Calculated properties

Within r2SCAN, ordered Ba0.5Sr0.5ZrO3 [Fm-3m] is found to have a density of 5.726 g/cm³, a mean distance to the nearest neighbour of 2.263 Å, a lattice constant a of 8.359 Å and a mean distance from Zr to its 6 nearest neighbours of 2.090 Å. Within PBE+D3(BJ), a neutral Ga-on-S antisite defect (Ga(S)) in ordered In0.75Ga0.25Se0.75S0.25 [P3m1] (32-atom supercell, referenced to the pure elements) is found to have a defect formation energy of 2.45 eV. A two-dimensional crystal of ordered Sn0.5Ge0.5S0.5Se1.5 was studied in r2SCAN (remark: doubtful), where its ionization energy equals 6.08 eV. Within r2SCAN+rVV10, ordered Sn0.5Ge0.5O [P4/nmm] is found to have a lattice constant a of 3.681 Å and a lattice constant c of 9.068 Å. Within GLLB-SC, ordered Mg0.25Cd0.5Zn0.25S (11-20) [P3m1] (10.0 Å thick film) is found to have a calculated smallest direct gap of 3.889 eV. Within PBE+D3(BJ), the (101) surface of ZnGa2S4 [I-42m] (13.9 Å film) is found to have an electron affinity of 3.94 eV. Within PBEsol, TiHf2SiO8 [P2] is found to have a mean distance from Ti to its 6 nearest neighbours of 1.972 Å and a mean distance from Si to its 6 nearest neighbours of 1.819 Å. A Sn-for-As substitution (Sn(As)) in RhAsI [P3m1] (1 in every 9 substituted) was studied in PBE+D3(BJ) (remark: doubtful), where its lattice constant c equals 5.368 Å. ordered In0.5Al0.25Ga0.25N [Pm] was studied in PBE, where its volume equals 13.4 Å³/atom. Within PET-OMat-S (machine-learned potential), a neutral vanadium-on-Ir antisite defect in A15 IrV3 (in the vanadium-rich limit, using a cell of 32 atoms) is found to have a defect formation energy of -0.17 eV. A two-dimensional crystal of Sc2Ge2S5 [P-3m1] (1 monolayer) was studied in optB88-vdW, where its electron affinity equals 5.10 eV. Within PBE, Sc2GeSiO7 [Cm] is found to have a volume of 12.3 Å³/atom.